When the (1 0 1) surface of orthorhombic ZnFeSnO4 [Imma] (outermost layer a half-occupied layer of Fe, subsurface Zn) is calculated with DFT-r2SCAN, the tensile surface stress averaged over directions is -0.7 N/m.
We ran DFT-r2SCAN on the (0 0 1) surface of monoclinic CuP2 [P2_1/c] (outermost layer CuP, subsurface P) and found that its tensile surface stress averaged over directions is 1.1 N/m.
We ran DFT-r2SCAN on the (001) surface of ZrPd [Cmcm] (ending in ZrPd over ZrPd) and found that its tensile surface stress averaged over directions is 1.9 N/m.
When the (1 0 0) surface of Wadsley–Roth Nb9O21(PO4) [I-4] (outermost layer a half-occupied layer of O, subsurface NbO2) is calculated with DFT-r2SCAN, the tensile surface stress averaged over directions is 1.2 N/m.